At the DFT-PBE level, the thortveitite-type Cu₂P₂O₇ (110) surface (15.6 Å thick film) shows a highest spin moment of any atom of 0.634 μ_B.
At the DFT-PBEsol level, an aluminum-on-iron substitution (Al_Fe) in Fe₂CoPd (P4/mmm) (substitution level 1/16) shows an a-axis length of 2.699 Å, a cell parameter along the c axis of 6.670 Å, an avg. dopant–NN distance (13 neighbors) of 2.641 Å and a volumetric strain based on volume per atom of 0.307 %.